Computed values

| formula | space group | system | method | remark | result |
|---|---|---|---|---|---|
| ordered Si₀.₅Ge₀.₁₂₅Sn₀.₃₇₅ | Cm | -1.5% biaxial strain in the (001) plane | SevenNet-0 (machine-learned potential) | doubtful: it relaxed to a cell whose proportions differ from the given one's by over 8% | energy relative to the unstrained cell 2.564 meV/atom; mean in-plane stress, positive in tension -1.070 GPa |
| YSc6N7 | C2/m | +2% biaxial strain in the (010) plane, other dimensions held | TPSS | - | energy relative to the unstrained cell 12.53 meV/atom; mean in-plane stress, positive in tension 9.115 GPa |
| ordered PbZr₀.₅Ti₀.₅O₃ | Amm2 | +1% uniaxial strain along [100] | SevenNet-l3i5 (machine-learned potential) | - | energy relative to the unstrained cell 0.455 meV/atom; uniaxial stress, positive in tension 1.026 GPa |
| ordered HgS₀.₅Te₀.₅ | R3m | +1.5% uniaxial strain along [11-20], other dimensions held | SevenNet-0 (machine-learned potential) | - | energy relative to the unstrained cell 1.042 meV/atom; uniaxial stress, positive in tension 0.685 GPa |
| Ge₇Si₅ | Cm | +1.5% shear strain between [001] and [010] | Tersoff (force field) | - | energy relative to the unstrained cell 0.826 meV/atom; shear stress 0.818 GPa |
| Ba₃ZrTi₂O₉ | Pmm2 | +2% uniaxial strain along [001] | PET-OMAD-S (machine-learned potential) | - | energy relative to the unstrained cell 2.176 meV/atom; uniaxial stress, positive in tension 2.423 GPa |
| IrNiCu₄Ga₄ | P4mm | -1.5% uniaxial strain along [001] | SevenNet-l3i5 (machine-learned potential) | - | energy relative to the unstrained cell 0.758 meV/atom; uniaxial stress, positive in tension -1.276 GPa |
| ordered Na₂S₀.₅Se₀.₅ | P4/mmm | -2% biaxial strain in the (001) plane | DFT-LDA | - | energy relative to the unstrained cell 3.439 meV/atom; mean in-plane stress, positive in tension -1.271 GPa |
| Ti₂CN | R-3m | +1.5% biaxial strain in the (0001) plane | GFN1-xTB (tight binding) | - | energy relative to the unstrained cell 6.272 meV/atom; mean in-plane stress, positive in tension 6.435 GPa |
| MnZnO₃ | R32 | -3% biaxial strain in the (0001) plane | PET-OMat-S (machine-learned potential) | - | energy relative to the unstrained cell 18.86 meV/atom; mean in-plane stress, positive in tension -10.15 GPa |
| A-type Y₂O₃ | - | +2% biaxial strain in the (11-20) plane | GGA-PBEsol | - | energy relative to the unstrained cell 6.326 meV/atom; mean in-plane stress, positive in tension 3.937 GPa |
| MnS | I-4m2 | -2.25% biaxial strain in the (001) plane, other dimensions held | PET-OMat-S (machine-learned potential) | doubtful | energy relative to the unstrained cell 8.071 meV/atom; mean in-plane stress, positive in tension -2.500 GPa |